Relaxed structures from a DFT study of IrO(acac) adsorbed on Ir(100)

They can include metastable forms and reference structures, such as a clean host or a free molecule. Learned potentials proposed many of the starting structures, and made any amorphous part.

A slab (C5H7Ir81O3), relaxed in rev-vdW-DF2 with the first 48 atoms held:
96
Lattice="10.9144 0 0 0 10.9144 0 0 0 25" pbc="T T F"
Ir 0 0 6
Ir 2.729 0 6
Ir 5.457 0 6
Ir 8.186 0 6
Ir 0 2.729 6
Ir 2.729 2.729 6
Ir 5.457 2.729 6
Ir 8.186 2.729 6
Ir 0 5.457 6
Ir 2.729 5.457 6
Ir 5.457 5.457 6
Ir 8.186 5.457 6
Ir 0 8.186 6
Ir 2.729 8.186 6
Ir 5.457 8.186 6
Ir 8.186 8.186 6
Ir 1.364 1.364 7.929
Ir 4.093 1.364 7.929
Ir 6.822 1.364 7.929
Ir 9.55 1.364 7.929
Ir 1.364 4.093 7.929
Ir 4.093 4.093 7.929
Ir 6.822 4.093 7.929
Ir 9.55 4.093 7.929
Ir 1.364 6.822 7.929
Ir 4.093 6.822 7.929
Ir 6.822 6.822 7.929
Ir 9.55 6.822 7.929
Ir 1.364 9.55 7.929
Ir 4.093 9.55 7.929
Ir 6.822 9.55 7.929
Ir 9.55 9.55 7.929
Ir 0 0 9.859
Ir 2.729 0 9.859
Ir 5.457 0 9.859
Ir 8.186 0 9.859
Ir 0 2.729 9.859
Ir 2.729 2.729 9.859
Ir 5.457 2.729 9.859
Ir 8.186 2.729 9.859
Ir 0 5.457 9.859
Ir 2.729 5.457 9.859
Ir 5.457 5.457 9.859
Ir 8.186 5.457 9.859
Ir 0 8.186 9.859
Ir 2.729 8.186 9.859
Ir 5.457 8.186 9.859
Ir 8.186 8.186 9.859
Ir 1.366 1.347 11.798
Ir 4.098 1.367 11.812
Ir 6.828 1.388 11.828
Ir 9.542 1.365 11.812
Ir 1.357 4.084 11.801
Ir 4.083 4.094 11.828
Ir 9.544 4.085 11.815
Ir 1.375 6.833 11.814
Ir 4.101 6.812 11.821
Ir 6.832 6.814 11.83
Ir 9.547 6.818 11.811
Ir 1.371 9.544 11.82
Ir 4.091 9.544 11.808
Ir 6.817 9.542 11.819
Ir 9.561 9.552 11.797
Ir 6.799 4.108 11.867
Ir 5.451 0.013 13.629
Ir 0.017 2.714 13.626
Ir 2.703 2.697 13.629
Ir 10.91 5.456 13.615
Ir 0.007 8.186 13.639
Ir 8.216 8.208 13.63
Ir 0.007 10.906 13.633
Ir 2.722 10.909 13.64
Ir 8.196 10.897 13.63
Ir 8.229 2.621 13.729
Ir 5.42 2.668 13.717
Ir 2.669 5.424 13.674
Ir 5.446 5.504 13.715
Ir 8.234 5.55 13.729
Ir 2.759 8.148 13.719
Ir 5.48 8.287 13.681
O 7.937 4.056 15.137
O 4.994 7.042 15.284
C 3.628 7.287 15.557
Ir 6.091 4.13 15.696
C 2.818 6.027 15.726
H 1.802 6.312 16.029
C 3.172 4.795 16.442
H 4.066 9.201 16.475
O 4.308 4.228 16.558
H 1.102 4.233 16.67
C 3.504 8.285 16.7
H 2.451 8.549 16.869
C 2.055 4.135 17.207
H 2.28 3.076 17.377
H 3.914 7.832 17.621
H 1.946 4.638 18.184

A slab (C5H7Ir81O3), relaxed in rev-vdW-DF2 with the first 48 atoms held:
96
Lattice="10.9144 0 0 0 10.9144 0 0 0 25" pbc="T T F"
Ir 0 0 6
Ir 2.729 0 6
Ir 5.457 0 6
Ir 8.186 0 6
Ir 0 2.729 6
Ir 2.729 2.729 6
Ir 5.457 2.729 6
Ir 8.186 2.729 6
Ir 0 5.457 6
Ir 2.729 5.457 6
Ir 5.457 5.457 6
Ir 8.186 5.457 6
Ir 0 8.186 6
Ir 2.729 8.186 6
Ir 5.457 8.186 6
Ir 8.186 8.186 6
Ir 1.364 1.364 7.929
Ir 4.093 1.364 7.929
Ir 6.822 1.364 7.929
Ir 9.55 1.364 7.929
Ir 1.364 4.093 7.929
Ir 4.093 4.093 7.929
Ir 6.822 4.093 7.929
Ir 9.55 4.093 7.929
Ir 1.364 6.822 7.929
Ir 4.093 6.822 7.929
Ir 6.822 6.822 7.929
Ir 9.55 6.822 7.929
Ir 1.364 9.55 7.929
Ir 4.093 9.55 7.929
Ir 6.822 9.55 7.929
Ir 9.55 9.55 7.929
Ir 0 0 9.859
Ir 2.729 0 9.859
Ir 5.457 0 9.859
Ir 8.186 0 9.859
Ir 0 2.729 9.859
Ir 2.729 2.729 9.859
Ir 5.457 2.729 9.859
Ir 8.186 2.729 9.859
Ir 0 5.457 9.859
Ir 2.729 5.457 9.859
Ir 5.457 5.457 9.859
Ir 8.186 5.457 9.859
Ir 0 8.186 9.859
Ir 2.729 8.186 9.859
Ir 5.457 8.186 9.859
Ir 8.186 8.186 9.859
Ir 1.366 1.357 11.788
Ir 4.101 1.364 11.805
Ir 6.82 1.366 11.805
Ir 9.544 1.357 11.796
Ir 1.383 4.099 11.826
Ir 6.802 4.105 11.834
Ir 9.547 4.082 11.797
Ir 1.361 6.823 11.831
Ir 4.08 6.811 11.827
Ir 6.825 6.827 11.823
Ir 9.557 6.824 11.814
Ir 1.374 9.533 11.826
Ir 4.105 9.542 11.816
Ir 9.571 9.545 11.81
Ir 6.821 9.551 11.806
Ir 4.102 4.115 11.859
Ir 0.004 0.021 13.626
Ir 2.725 0.012 13.629
Ir 5.466 0.007 13.63
Ir 8.195 0.006 13.63
Ir 2.725 2.683 13.624
Ir 5.467 2.71 13.637
Ir 8.191 2.718 13.632
Ir 10.901 2.702 13.61
Ir 8.216 5.446 13.616
Ir 8.212 8.21 13.608
Ir 10.883 5.429 13.664
Ir 0.017 8.214 13.7
Ir 2.72 8.237 13.676
Ir 2.597 5.351 13.846
Ir 5.518 5.392 13.774
Ir 5.504 8.27 13.799
O 5.896 6.865 15.197
Ir 3.959 6.863 15.432
C 0.289 5.545 15.733
O 10.817 7.943 15.779
C 1.797 5.261 15.861
H 1.556 3.12 16.142
H 10.639 4.737 16.227
C 10.846 6.842 16.373
O 2.469 6.333 16.505
H 3.181 3.745 16.566
C 2.104 3.964 16.591
H 1.79 4.065 17.647
C 10.485 6.837 17.822
H 9.509 6.331 17.932
H 10.41 7.859 18.209
H 0.307 6.256 18.397

A slab (C5H7Ir81O3), relaxed in rev-vdW-DF2 with the first 48 atoms held:
96
Lattice="10.9144 0 0 0 10.9144 0 0 0 25" pbc="T T F"
Ir 0 0 6
Ir 2.729 0 6
Ir 5.457 0 6
Ir 8.186 0 6
Ir 0 2.729 6
Ir 2.729 2.729 6
Ir 5.457 2.729 6
Ir 8.186 2.729 6
Ir 0 5.457 6
Ir 2.729 5.457 6
Ir 5.457 5.457 6
Ir 8.186 5.457 6
Ir 0 8.186 6
Ir 2.729 8.186 6
Ir 5.457 8.186 6
Ir 8.186 8.186 6
Ir 1.364 1.364 7.929
Ir 4.093 1.364 7.929
Ir 6.822 1.364 7.929
Ir 9.55 1.364 7.929
Ir 1.364 4.093 7.929
Ir 4.093 4.093 7.929
Ir 6.822 4.093 7.929
Ir 9.55 4.093 7.929
Ir 1.364 6.822 7.929
Ir 4.093 6.822 7.929
Ir 6.822 6.822 7.929
Ir 9.55 6.822 7.929
Ir 1.364 9.55 7.929
Ir 4.093 9.55 7.929
Ir 6.822 9.55 7.929
Ir 9.55 9.55 7.929
Ir 0 0 9.859
Ir 2.729 0 9.859
Ir 5.457 0 9.859
Ir 8.186 0 9.859
Ir 0 2.729 9.859
Ir 2.729 2.729 9.859
Ir 5.457 2.729 9.859
Ir 8.186 2.729 9.859
Ir 0 5.457 9.859
Ir 2.729 5.457 9.859
Ir 5.457 5.457 9.859
Ir 8.186 5.457 9.859
Ir 0 8.186 9.859
Ir 2.729 8.186 9.859
Ir 5.457 8.186 9.859
Ir 8.186 8.186 9.859
Ir 1.354 1.364 11.802
Ir 4.093 1.372 11.828
Ir 9.552 1.365 11.836
Ir 1.361 4.094 11.816
Ir 4.084 4.084 11.822
Ir 6.818 4.086 11.819
Ir 9.553 4.09 11.822
Ir 1.354 6.822 11.794
Ir 4.106 6.821 11.796
Ir 6.826 6.822 11.81
Ir 9.547 6.822 11.808
Ir 1.353 9.55 11.812
Ir 4.109 9.554 11.826
Ir 6.812 9.566 11.847
Ir 9.557 9.555 11.829
Ir 6.805 1.36 11.854
Ir 8.211 -0.001 13.644
Ir 8.184 2.736 13.649
Ir 2.727 5.501 13.617
Ir 5.463 5.458 13.636
Ir 8.188 5.455 13.638
Ir 10.909 5.47 13.637
Ir 5.458 8.145 13.636
Ir 2.72 8.167 13.613
Ir 8.194 8.175 13.641
Ir 10.912 8.165 13.642
Ir 2.701 10.83 13.612
Ir 0.012 2.717 13.703
Ir 5.459 2.749 13.704
Ir 2.754 2.834 13.705
Ir 0.029 10.908 13.725
Ir 5.52 10.884 13.791
Ir 3.748 1.233 15.486
O 5.225 0.057 15.699
C 0.743 2.222 15.667
O 2.147 2.549 15.662
C 0.43 0.746 15.778
H 10.311 0.617 16.136
C 1.316 10.767 16.529
H 0.308 4.147 16.555
H 9.909 2.95 16.718
C 0.085 3.086 16.732
O 2.548 0.056 16.777
H 10.641 9.318 16.769
H 1.392 8.678 16.979
C 0.729 9.536 17.158
H 0.471 2.802 17.728
H 0.673 9.692 18.248

A slab (C5H7Ir81O3), relaxed in rev-vdW-DF2 with the first 48 atoms held:
96
Lattice="10.9144 0 0 0 10.9144 0 0 0 25" pbc="T T F"
Ir 0 0 6
Ir 2.729 0 6
Ir 5.457 0 6
Ir 8.186 0 6
Ir 0 2.729 6
Ir 2.729 2.729 6
Ir 5.457 2.729 6
Ir 8.186 2.729 6
Ir 0 5.457 6
Ir 2.729 5.457 6
Ir 5.457 5.457 6
Ir 8.186 5.457 6
Ir 0 8.186 6
Ir 2.729 8.186 6
Ir 5.457 8.186 6
Ir 8.186 8.186 6
Ir 1.364 1.364 7.929
Ir 4.093 1.364 7.929
Ir 6.822 1.364 7.929
Ir 9.55 1.364 7.929
Ir 1.364 4.093 7.929
Ir 4.093 4.093 7.929
Ir 6.822 4.093 7.929
Ir 9.55 4.093 7.929
Ir 1.364 6.822 7.929
Ir 4.093 6.822 7.929
Ir 6.822 6.822 7.929
Ir 9.55 6.822 7.929
Ir 1.364 9.55 7.929
Ir 4.093 9.55 7.929
Ir 6.822 9.55 7.929
Ir 9.55 9.55 7.929
Ir 0 0 9.859
Ir 2.729 0 9.859
Ir 5.457 0 9.859
Ir 8.186 0 9.859
Ir 0 2.729 9.859
Ir 2.729 2.729 9.859
Ir 5.457 2.729 9.859
Ir 8.186 2.729 9.859
Ir 0 5.457 9.859
Ir 2.729 5.457 9.859
Ir 5.457 5.457 9.859
Ir 8.186 5.457 9.859
Ir 0 8.186 9.859
Ir 2.729 8.186 9.859
Ir 5.457 8.186 9.859
Ir 8.186 8.186 9.859
Ir 1.351 1.375 11.816
Ir 4.099 1.36 11.797
Ir 6.841 1.377 11.837
Ir 9.542 1.372 11.843
Ir 1.383 4.119 11.827
Ir 4.087 4.105 11.823
Ir 6.838 4.078 11.833
Ir 9.556 4.087 11.821
Ir 1.367 6.833 11.816
Ir 4.09 6.826 11.812
Ir 6.823 6.816 11.794
Ir 9.556 6.83 11.801
Ir 4.078 9.544 11.823
Ir 9.573 9.538 11.83
Ir 1.364 9.55 11.826
Ir 6.817 9.556 11.794
Ir 0.004 0.005 13.646
Ir 2.73 0.018 13.639
Ir 2.741 2.702 13.634
Ir 5.42 2.717 13.632
Ir 0.043 5.422 13.645
Ir 5.484 5.465 13.622
Ir 5.47 8.19 13.627
Ir 8.153 8.188 13.615
Ir 5.447 10.904 13.634
Ir 8.179 10.869 13.631
Ir 0.044 2.708 13.681
Ir 2.777 5.441 13.701
Ir 8.133 5.515 13.683
Ir 2.754 8.196 13.709
Ir 8.129 2.646 13.786
Ir 10.856 8.182 13.775
Ir 9.487 4.299 15.456
O 2.677 6.023 15.615
O 8.368 2.841 15.728
O 10.895 5.859 15.679
C 2.558 7.376 15.703
C 1.19 7.968 15.703
C 10.823 7.263 15.755
H 1.161 8.961 16.157
H 8.769 7.385 16.375
H 4.559 7.681 16.432
C 9.757 7.749 16.7
C 3.533 7.978 16.697
H 9.731 8.846 16.735
H 3.47 9.074 16.711
H 9.961 7.356 17.712
H 3.305 7.584 17.703

A slab (C5H7Ir81O3), relaxed in rev-vdW-DF2 with the first 48 atoms held:
96
Lattice="10.9144 0 0 0 10.9144 0 0 0 25" pbc="T T F"
Ir 0 0 6
Ir 2.729 0 6
Ir 5.457 0 6
Ir 8.186 0 6
Ir 0 2.729 6
Ir 2.729 2.729 6
Ir 5.457 2.729 6
Ir 8.186 2.729 6
Ir 0 5.457 6
Ir 2.729 5.457 6
Ir 5.457 5.457 6
Ir 8.186 5.457 6
Ir 0 8.186 6
Ir 2.729 8.186 6
Ir 5.457 8.186 6
Ir 8.186 8.186 6
Ir 1.364 1.364 7.929
Ir 4.093 1.364 7.929
Ir 6.822 1.364 7.929
Ir 9.55 1.364 7.929
Ir 1.364 4.093 7.929
Ir 4.093 4.093 7.929
Ir 6.822 4.093 7.929
Ir 9.55 4.093 7.929
Ir 1.364 6.822 7.929
Ir 4.093 6.822 7.929
Ir 6.822 6.822 7.929
Ir 9.55 6.822 7.929
Ir 1.364 9.55 7.929
Ir 4.093 9.55 7.929
Ir 6.822 9.55 7.929
Ir 9.55 9.55 7.929
Ir 0 0 9.859
Ir 2.729 0 9.859
Ir 5.457 0 9.859
Ir 8.186 0 9.859
Ir 0 2.729 9.859
Ir 2.729 2.729 9.859
Ir 5.457 2.729 9.859
Ir 8.186 2.729 9.859
Ir 0 5.457 9.859
Ir 2.729 5.457 9.859
Ir 5.457 5.457 9.859
Ir 8.186 5.457 9.859
Ir 0 8.186 9.859
Ir 2.729 8.186 9.859
Ir 5.457 8.186 9.859
Ir 8.186 8.186 9.859
Ir 1.369 1.354 11.829
Ir 4.078 1.362 11.814
Ir 6.825 1.368 11.815
Ir 9.555 1.372 11.817
Ir 1.365 4.1 11.798
Ir 4.099 4.09 11.808
Ir 6.827 4.076 11.827
Ir 9.541 4.089 11.812
Ir 1.371 6.835 11.826
Ir 4.089 6.83 11.816
Ir 6.813 6.835 11.833
Ir 9.555 6.815 11.797
Ir 1.369 9.548 11.827
Ir 4.081 9.549 11.822
Ir 6.824 9.539 11.83
Ir 9.544 9.557 11.81
Ir 10.902 -0.001 13.631
Ir 0.007 2.742 13.628
Ir 2.711 2.763 13.628
Ir 2.724 5.448 13.631
Ir 5.454 5.442 13.632
Ir 0.004 5.458 13.634
Ir 8.194 5.47 13.631
Ir 8.219 8.172 13.637
Ir 10.898 8.181 13.634
Ir 5.467 10.881 13.594
Ir 5.433 2.797 13.733
Ir 8.206 2.812 13.726
Ir 2.725 8.159 13.723
Ir 5.473 8.171 13.699
Ir 8.222 10.844 13.723
Ir 2.718 0.072 13.771
O 7.823 1.389 15.143
Ir 5.937 1.171 15.644
O 4.941 8.587 15.607
C 3.593 8.481 15.721
C 2.744 9.691 15.665
C 3.029 0.221 15.929
H 1.718 9.459 15.967
H 0.911 0.601 16.315
O 4.214 0.696 16.383
H 3.649 6.456 16.444
H 1.98 2.021 16.489
C 1.9 0.938 16.66
H 2.082 7.277 16.73
C 3.171 7.411 16.709
H 2.001 0.744 17.741
H 3.521 7.707 17.714
